DFT results

compound  symmetry  theory  calculated least direct gap [eV]  density [g/cm³]
triclinic Hg3Mg8RuS12  P1, No. 1  HSEsol  1.82  3.87